First-principles data

N12 predicts that Zn2SiO4-III (Pnma) (+3% shear strain between [001] and [010]) has an energy relative to the unstrained cell of 1.654 meV/atom and a shear stress of 1.333 GPa.
PBEsol+D3(BJ) predicts that RbNaMgO2 (C2/c, No. 15) ((001) biaxial strain, ε = +3%) has an energy relative to the unstrained cell of 8.506 meV/atom and a mean in-plane stress, positive in tension of 3.027 GPa.